crystal & space group & case & method & remark & result \\
\hline
tetragonal magnesium lanthanum silicide (Mg$_2$LaSi$_2$) & P4/mmm & neutral $\mathrm{V_{Si}}$, supercell of 40 atoms & DFT-PBEsol & - & average DOS within approximately ±0.4 eV of the Fermi level 0.342 states/eV per atom \\
monoclinic silica & C2/c & - & DFT-HSE06 & - & cell length a 14.00 Å; unit-cell edge length b 5.010 Å; unit cell dimension c 8.885 Å; β (conventional cell) 129.0 deg \\
hexagonal titanium copper germanide (Ti$_3$Cu$_4$Ge$_2$) & P-62m & (10-10) slab, t$_{film}$ = 5.3 Å & HISS & - & computed energy band gap 0.00 eV \\
cubic Pd$_2$AgZn intermetallic & Fm-3m & $\mathrm{Fe_{Pd}}$, site fraction 1/16 & r²SCAN+rVV10 & - & substitution energy 1.75 eV \\
monoclinic ZrS$_2$I$_2$ & C2/m & 2D form, thickness 1 layer & r²SCAN+D3(BJ)-ATM & - & electron affinity χ 4.56 eV \\
SrSc2FeO6 & R-3 & Ru substituting for Fe, 1 in 4 & DFT-PBEsol & doubtful: two programs disagree under PBEsol & substitution energy 1.66 eV \\
tetragonal MoPt$_4$ intermetallic & I4/m & - & DFT-r2SCAN & - & atomic volume 15.2 Å³/atom \\
monoclinic Ru$_4$Ca$_2$Ba$_6$O$_{17}$Cl & C2/m & - & OFR2 & - & average DOS within approximately ±0.4 eV of the Fermi level 0.597 states/eV per atom \\